Computed values

According to HSE06, ordered Cs0.5K0.5NaSe [P4mm] has a cell volume per atom of 31.8 Å^3/atom.
According to MS0, BaCaMg2 [P4/mmm] has a DOS within ~0.2 eV of E_F of 0.875 states/eV per atom and an average band velocity magnitude at E_F of 4.169 10⁵ m/s.
At the PET-MAD-S 1.6 (machine-learned potential) level, Ir5Pt [Cmmm] (remark: without LO-TO splitting) shows a highest phonon wavenumber at q = 0 (without LO–TO splitting) of 193 cm⁻¹.
At the r2SCAN level, KGaO2 [P63/mmc] (on the lattice of KScO2) shows an average nearest-neighbor distance of 2.273 Å and an avg. NN distance at the Ga site (6 neighbors) of 2.112 Å.